r²SCAN gives SrAcVTcO₆ (space group P-1) a net spin moment of 0.10 Bohr magnetons per atom.
r²SCAN predicts that TlFeSe₂ (space group Pna2₁) has a net spin moment of 0.00 Bohr magnetons per atom.
PBE gives Cs₂NaYH₆ (space group Fm-3m) a net spin moment of 0.00 Bohr magnetons per atom.
r2SCAN+U predicts that KTiO₂ (space group I-42d) has a net spin moment of 0.00 Bohr magnetons per atom.
r²SCAN predicts that RbIrTe₂ (space group R-3m) has a net spin moment of 0.00 Bohr magnetons per atom.
PBE gives Tl₂SbF₅ (space group Cmcm) a net spin moment of 0.00 Bohr magnetons per atom.
PBE predicts that PbAl₂O₄ (space group Ama2) has a net spin moment of 0.00 Bohr magnetons per atom.
r2SCAN+U predicts that Rb₂FeBr₄ (space group P-1) (remark: the magnetic order is undecided) has a net spin moment of 0.00 Bohr magnetons per atom.
PBE predicts that ThCr2Si2-type SmIr₂Si₂ (remark: 4f moments left out) has a net spin moment of 0.00 Bohr magnetons per atom.
PBE gives Cs₃BO₃ (space group P6₃/m) a net spin moment of 0.00 Bohr magnetons per atom.
r²SCAN gives NaNiSn₃ (space group Pm-3m) a net spin moment of 0.00 Bohr magnetons per atom.
PBE predicts that CsCl-type CsI (space group Pm-3m) has a net spin moment of 0.00 Bohr magnetons per atom.